Simulation summary

compound; symmetry; case; method; remark; result
(101) face of alpha-cristobalite SiO2 carrying 4.9 hydroxyls per square nanometre as single silanols; -; "C atom (in a molecule with no bond to the surface; bonded to 3 H and C; one of 2 alike) of intact adsorbed SiHMe(OEt)2, surface coverage 0.61 nm⁻²"; r²SCAN+rVV10; -; "bond length C-H 1.09 Å; bond length C-C 1.51 Å; height above the adsorbate-free surface's top heavy atom 1.7 Å"
clean (100)-oriented TiN surface; -; Si atom (bonded to 3 H, and to 2 Ti of the surface) of intact adsorbed SiH3, surface coverage 0.86 nm⁻²; PBEsol ΔSCF on r²SCAN+rVV10 geometries; its lab check passed, but had no case like this; core-level Si 2p3/2 binding energy (from the Fermi level, calibrated to one measured line) 99.80 eV
bare InP(110); -; recoil ejection of In from the surface, kick 25° from the outward normal at a random open azimuth to the In atom, which has 3 In-P bonds to the surface and lies 0.64 Å below the highest atom, 1.47 nm² cell at 0 K, one trajectory after a recoil of 6.631 eV; r²SCAN molecular dynamics; -; "magnetic moment within the In's atomic spheres (at 18.98 fs) 0.00 μB; magnetic moment within the In's atomic spheres (at 37.04 fs) 0.00 μB; magnetic moment within the In's atomic spheres (at 57.46 fs) 0.13 μB; magnetic moment within the In's atomic spheres (at 79.76 fs) 0.05 μB; magnetic moment within the In's atomic spheres (at 103.83 fs) 0.02 μB; magnetic moment within the In's atomic spheres (at 133.05 fs) 0.01 μB"
α-Al2O3(0001) hydroxylated to 15.3 bridging OH/nm²; -; "reaction O-SiH2(NHtBu)* + H2O → O-SiH2(OH)* + tBuNH2 (co-reactant's ligand exchange; following O-H* + SiH2(NHtBu)2 → O-SiH2(NHtBu)* + tBuNH2; the grafted Si is bonded to one O of the surface), 1.37 nm² surface cell"; r²SCAN+rVV10; -; length of the new Si-O bond in the product 1.63 Å
ordered Hf0.5Zr0.5O2; Pc; La_Zr-W_Hf associate, polar orthorhombic phase, Hf and Zr in alternate (001) planes, charge 0, spin 1/2, about C1 symmetry, nucleus: Hf with 7 O at 2.04 to 2.25 Å, 3.84 Å from the atom with the most spin; PBEsol on HSE06 geometries; "hardly checked against measurements for such a metal; the isotropic part lacks core polarization"; "isotropic ¹⁷⁷Hf hyperfine coupling a 4.83 MHz; axial ¹⁷⁷Hf hyperfine coupling b (A∥ = a + 2b) 0.53 MHz"
amorphous InGaO_x (In/Ga = 3/1); -; "O atom (bonded to 4 In; 3.63 Å from the defect) at an O vacancy holding one H (charge +1; as H on metal; the missing O was bonded to 3 In and 1 Ga; nearest metals Ga at 2.0 Å, In at 2.1 Å, In at 2.2 Å, In at 2.4 Å and In at 3.6 Å)"; LAK on r²SCAN geometries; "such values missed their lab check; a learned potential made the glass"; quadrupole coupling C_Q of ¹⁷O 2.52 MHz
zircon-type ZrSiO4; -; H_i center, total magnetization (μB): 0 for q = +1, 1 for q = 0; HSE; "one charge is never the lowest (negative U); such values missed their lab check"; "relaxation energy (charge +1, from the geometry of charge 0) 0.90 eV; Huang Rhys factor (charge +1, from the geometry of charge 0) 15; effective phonon energy (charge +1, along the +1/0 configuration coordinate) 53 meV; effective phonon energy (charge 0, along the +1/0 configuration coordinate) 50 meV; emission width at 0 K (hole capture at charge 0) 0.58 eV"
hexagonal La2O3; -; Ni_La center, total magnetization (μB): 6 for q = +3, 5 for q = +2; HSE; "the same atoms are lower as another defect; the spin is unsure; such energies were too low in their lab check"; vertical emission energy if radiative (electron capture at charge +3) 3.64 eV